{"compound": "zinc-blende cadmium(II) sulfide", "space_group": "F4̄3m, no. 216", "method": "SOGGA11-X", "theoretical VBM–CBM gap [eV]": 3.9, "experiment": "band gap = 2.4 eV (sphalerite)"}